First-principles data

formula, symmetry, system, theory, remark, top optical phonon [cm⁻¹]
Mg₂AuAlTe₄, No. 121, -, DFT (PBEsol), without LO-TO splitting, 304
Y3CuO6, P-1, -, MACE-MPA-0 (machine-learned potential), without LO-TO splitting, 597
TlNiInF₆, No. 149, -, CHGNet 0.3.0 (machine-learned potential), without LO-TO splitting, 456
Pb2Zn2S3Te, R3m, -, SevenNet-l3i5 (machine-learned potential), without LO-TO splitting, 277
TiPt₂Al, No. 123, -, vdW-DF3-opt2, without LO-TO splitting, 329
TiNi₅, No. 194, -, MEAM (force field), without LO-TO splitting, 442
TiAuAg, No. 107, -, DFT (PBEsol), without LO-TO splitting, 231
BaSrCa2Se8, P422, -, SevenNet-l3i5 (machine-learned potential), without LO-TO splitting, 208
rock-salt YN, Fm-3m, +0.8% biaxial strain in the (110) plane, SOGGA, without LO-TO splitting, 199
TaCoCu4, F-43m, -, HSE06 hybrid DFT, without LO-TO splitting, 406
YTaGa, P4/nmm, -, HSE06 hybrid DFT, without LO-TO splitting, 207
Ti₃Ru₄Ir₂Al₃, No. 164, -, MACE-MPA-0 (machine-learned potential), without LO-TO splitting, 325